Simulation summary

CoMoRu2 [#123]
functional: r2SCAN
remark: The state that began with all its spins parallel has moments of quite other sizes, and lies 10 meV per spin above this order in r2SCAN, which is far less than in the model. So its spins don't follow the model, and none of these values can be relied on
Curie Weiss temperature: 31 K
fastest magnon speed: 86 km/s
slowest magnon speed: 63 km/s

EuNi2Sb2 [#139]
functional: r2SCAN+U
Curie Weiss temperature: -19 K

Mn [Im-3m]
functional: r2SCAN
Curie Weiss temperature: -1760 K

AuFeNb2 [#123]
functional: r2SCAN
Curie Weiss temperature: 88 K

Ca4Ni2RuC5 [C2/m]
functional: r2SCAN
Curie Weiss temperature: 17 K

Ag3Cl8Ru [#21]
functional: r2SCAN
Curie Weiss temperature: 9.1 K

Ag2EuSi2 [#139]
functional: r2SCAN+U
Curie Weiss temperature: -47 K

CoGaIn2La6 [#148]
functional: r2SCAN
Curie Weiss temperature: -131 K

stage-1 C6Eu
functional: r2SCAN+U
Curie Weiss temperature: -0.31 K
expt.: Curie-Weiss temperature 1.3 K (fit above 40 K)

EuFr2I6Na [#225]
functional: r2SCAN+U
Curie Weiss temperature: -1.5 K

ZFO [#156]
functional: r2SCAN
Curie Weiss temperature: -382 K
expt.: ZnFe2O4 (spinel, Fd-3m): Curie-Weiss temperature 100 K (approximate value, magnetic susceptibility)

Ti2FeRh2CuAl2 [P-4m2]
functional: r2SCAN
Curie Weiss temperature: 151 K

manganese aluminum germanide [#8]
functional: r2SCAN
Curie Weiss temperature: -433 K

IrRu5V2 [#38]
functional: r2SCAN
Curie Weiss temperature: 227 K

Al8EuMn4 [#139]
functional: r2SCAN+U
Curie Weiss temperature: -363 K

Co3Nb2V [#194]
functional: r2SCAN
Curie Weiss temperature: 176 K

FeGe2NiSc [#119]
functional: r2SCAN
Curie Weiss temperature: 26 K

PtSnV6 [#200]
functional: r2SCAN
remark: The state that began with all its spins parallel has lost its moments, and lies 13 meV per spin above this order in r2SCAN, which is far less than parallel spins do in the model. So its spins don't follow the model, and none of these values can be relied on
Curie Weiss temperature: -5.3 K

O2TeV [#12]
functional: r2SCAN
Curie Weiss temperature: 174 K

EuGeK2Se5 [#14]
functional: r2SCAN+U
Curie Weiss temperature: -0.94 K

AlCuTi2 [#123]
functional: r2SCAN
remark: With all its spins parallel, the crystal lies 3.8 meV per spin above this order in r2SCAN, which is far more than in the model. So its spins don't follow the model, and none of these values can be relied on
Curie Weiss temperature: 133 K

Eu2Si [#62]
functional: r2SCAN+U
Curie Weiss temperature: -34 K

EuZnH4 [Pnma]
functional: r2SCAN+U
Curie Weiss temperature: 7.4 K

As2CoRhSr [#119]
functional: r2SCAN
Curie Weiss temperature: 77 K
slowest magnon speed: 9.8 km/s